When Be<sub>3</sub>SeTe<sub>2</sub> (space group Cc, #9) is calculated with r2SCAN, the average distance from the Be site to its 4 nearest neighbors is 2.384 Å.
We ran HSE06 on PbSnBeSe<sub>3</sub> (space group P2<sub>1</sub>/m, #11) and found that its average distance from the Be site to its 4 nearest neighbors is 2.289 Å.
We ran HSE06 on Cd3BeS2Te2 (space group Pm) and found that its average distance from the Be site to its 4 nearest neighbors is 2.403 Å.
We ran r2SCAN on BeMg2Zn2SeTe4 (space group Cm) and found that its average distance from the Be site to its 4 nearest neighbors is 2.547 Å.
We ran HSE06 on Pb<sub>2</sub>Cd<sub>2</sub>BeSe<sub>5</sub> (space group Cm, #8) and found that its average distance from the Be site to its 4 nearest neighbors is 2.290 Å.
We ran HSE06 on Cd<sub>5</sub>Be<sub>3</sub>S<sub>7</sub>Te (space group Cm, #8) and found that its average distance from the Be site to its 4 nearest neighbors is 2.199 Å.